MgZn3O4 (space group P3m1), (11-20) surface, 8.1 Å film; PBE (remark: doubtful: it includes the strain energy of another functional's geometry); surface formation energy: 1.21 J/m²
ordered NbS1.5Se0.5 (space group P3m1, #156), neutral sulfur-on-selenium antisite (site 1 of 2), 36-atom cell; r²SCAN+D3(BJ) (remark: doubtful); density of states within about 0.4 eV of the Fermi energy: 0.668 states/eV per atom
zinc tin nitride(11-20) slab (space group P3m1, #156), 6.8 Å film; HSE06; ionisation energy: 5.80 eV
Al2Cd, (100)-oriented slab, about 9 Å thick ({110} on the underlying cubic axes), with Ge for the outermost Cd; PBE; mean nearest-neighbour (NN) spacing: 2.766 Å; separation of the outermost nuclei along the surface normal: 6.978 Å; substituent–host NN distance in the slab: 2.733 Å